Computed values

When K2BaOsO5 (Immm) is calculated with r²SCAN, the mean Bader charge on potassium atoms is 0.84 e, the mean Bader charge on barium atoms is 1.61 e, the mean Bader charge on osmium atoms is 2.54 e and the mean Bader charge on oxygen atoms is -1.16 e.
We ran r²SCAN on Mg4TaPt5 (P4/mmm) and found that its mean Bader charge on magnesium atoms is 1.62 e, its mean Bader charge on tantalum atoms is 1.34 e and its mean Bader charge on platinum atoms is -1.56 e.
When LaRh2Cu2B (Cmm2) is calculated with r²SCAN, the mean Bader charge on lanthanum atoms is 1.51 e, the mean Bader charge on rhodium atoms is -0.58 e, the mean Bader charge on copper atoms is -0.13 e and the mean Bader charge on boron atoms is -0.09 e.
We ran r²SCAN on Sc3BBi (Cmmm) and found that its mean Bader charge on scandium atoms is 1.44 e, its mean Bader charge on boron atoms is -2.53 e and its mean Bader charge on bismuth atoms is -1.77 e.
When Sc5Pd4Ag (P4/mmm) is calculated with r²SCAN, the mean Bader charge on scandium atoms is 1.59 e, the mean Bader charge on palladium atoms is -1.64 e and the mean Bader charge on silver atoms is -1.39 e.
We ran r²SCAN on Li3Ag(NO3)4 (R32) and found that its mean Bader charge on lithium atoms is 0.92 e, its mean Bader charge on silver atoms is 0.80 e, its mean Bader charge on nitrogen atoms is 0.91 e and its mean Bader charge on oxygen atoms is -0.60 e.
When Ba3O (Cmme) is calculated with r2SCAN+rVV10, the mean Bader charge on barium atoms is 0.49 e and the mean Bader charge on oxygen atoms is -1.46 e.
We ran r²SCAN on Sr2AuGe3 (Fmmm) and found that its mean Bader charge on strontium atoms is 1.42 e, its mean Bader charge on gold atoms is -1.04 e and its mean Bader charge on germanium atoms is -0.60 e.